a free-standing (001) film of 6 cation layers cut from polar orthorhombic (Pca21) HfO2 (polar axis c, with 4 H2O taken up on each face per 26 Å² cell, faces named by its polarization as cut) was studied in r²SCAN+rVV10 (remark: not checked against measurements; the film left that phase as it relaxed, and what it became depends on the search), where its cation layer 1 effective coordination number (layers numbered from the +P face) equals 6.8, its cation layer 2 effective coordination number (layers numbered from the +P face) equals 6.7, its cation layer 3 effective coordination number (layers numbered from the +P face) equals 6.7, its cation layer 4 effective coordination number (layers numbered from the +P face) equals 6.7, its cation layer 5 effective coordination number (layers numbered from the +P face) equals 6.7 and its cation layer 6 effective coordination number (layers numbered from the +P face) equals 6.8.

Within r²SCAN+rVV10, a free-standing (001) film of 2 cation layers cut from anatase (I41/amd) TiO2 (bare) (remark: not checked against measurements) is found to have an effective coordination number (ECoN) of cation layer 1, counted from the surface (average of the two surfaces) of 4.0.

a substrate-free Hf0.5Zr0.5O2 film 5 cation layers thick, cut parallel to the (111) plane of the monoclinic P21/c crystal (alternating Hf/Zr planes, (1×2) surface cell, no adsorbates) was studied in r²SCAN+rVV10 (remark: not checked against measurements), where its effective coordination number (ECoN) of cation layer 1, counted from the surface (average of the two surfaces) equals 5.55, its effective coordination number (ECoN) of cation layer 2, counted from the surface (average of the two surfaces) equals 6.7 and its effective coordination number (ECoN) of cation layer 3, counted from the surface (average of the two surfaces) equals 6.7.

Within r²SCAN+rVV10, a free-standing (101) slab of polar orthorhombic (Pca21) ZrO2 with 6 cation layers (polarized along c, with F⁻ adsorbates on the positive surface and fluorine substituted for oxygen on the negative, each at a coverage of 1 per 37 Å²) (remark: not checked against measurements) is found to have a cation layer 1 effective coordination number (layers numbered from the +P face) of 5.1, a cation layer 2 effective coordination number (layers numbered from the +P face) of 6.6, a cation layer 3 effective coordination number (layers numbered from the +P face) of 6.8, a cation layer 4 effective coordination number (layers numbered from the +P face) of 6.7, a cation layer 5 effective coordination number (layers numbered from the +P face) of 6.5 and a cation layer 6 effective coordination number (layers numbered from the +P face) of 5.1.

an isolated slab of 6 cation layers cut parallel to the (-201) plane of β-Ga2O3 (space group C2/m) (indexed with a = 12.2 Å, b = 3.0 Å, c = 5.8 Å, (2×1) slab, each surface with 2 adsorbed HCl per 45 Å²) was studied in r²SCAN+rVV10 (remark: not checked against measurements), where its effective coordination number (ECoN) of cation layer 1, counted from the surface (average of the two surfaces) equals 4.7, its effective coordination number (ECoN) of cation layer 2, counted from the surface (average of the two surfaces) equals 4.9 and its effective coordination number (ECoN) of cation layer 3, counted from the surface (average of the two surfaces) equals 4.9.

Within r²SCAN+rVV10, a free-standing (110) film of 8 cation layers cut from zinc blende (F-43m) ZnO (orientation given in the axes of a 4.5 × 4.5 × 4.5 Å cell, both faces clean) (remark: not checked against measurements) is found to have an effective coordination number (ECoN) of cation layer 1, counted from the surface (average of the two surfaces) of 2.9, an effective coordination number (ECoN) of cation layer 2, counted from the surface (average of the two surfaces) of 4.0, an effective coordination number (ECoN) of cation layer 3, counted from the surface (average of the two surfaces) of 4.0 and an effective coordination number (ECoN) of cation layer 4, counted from the surface (average of the two surfaces) of 4.0.

an unsupported (0001) slab of corundum-type α-Al2O3 (space group R-3c) containing 8 cation layers (orientation given in the axes of a 4.8 × 4.8 × 13.0 Å cell, both faces clean) was studied in r²SCAN+rVV10 (remark: not checked against measurements), where its effective coordination number (ECoN) of cation layer 1, counted from the surface (average of the two surfaces) equals 4.3, its effective coordination number (ECoN) of cation layer 2, counted from the surface (average of the two surfaces) equals 5.9, its effective coordination number (ECoN) of cation layer 3, counted from the surface (average of the two surfaces) equals 5.8 and its effective coordination number (ECoN) of cation layer 4, counted from the surface (average of the two surfaces) equals 5.8.

Within r²SCAN+rVV10, free-standing wz-GaN(11-20) (bulk space group P6_3mc, thickness of 10 cation layers) (biaxial strain ε = -2%, bare surfaces) (remark: not checked against measurements) is found to have an effective coordination number (ECoN) of cation layer 1, counted from the surface (average of the two surfaces) of 3.0, an effective coordination number (ECoN) of cation layer 2, counted from the surface (average of the two surfaces) of 4.0, an effective coordination number (ECoN) of cation layer 3, counted from the surface (average of the two surfaces) of 4.0, an effective coordination number (ECoN) of cation layer 4, counted from the surface (average of the two surfaces) of 4.0 and an effective coordination number (ECoN) of cation layer 5, counted from the surface (average of the two surfaces) of 4.0.

a free-standing rock-salt (Fm-3m) AlN(100) slab with 12 cation layers (bare surfaces) was studied in r²SCAN+rVV10 (remark: not checked against measurements), where its effective coordination number (ECoN) of cation layer 1, counted from the surface (average of the two surfaces) equals 5.0, its effective coordination number (ECoN) of cation layer 2, counted from the surface (average of the two surfaces) equals 6.0, its effective coordination number (ECoN) of cation layer 3, counted from the surface (average of the two surfaces) equals 6.0, its effective coordination number (ECoN) of cation layer 4, counted from the surface (average of the two surfaces) equals 6.0, its effective coordination number (ECoN) of cation layer 5, counted from the surface (average of the two surfaces) equals 6.0 and its effective coordination number (ECoN) of cation layer 6, counted from the surface (average of the two surfaces) equals 6.0.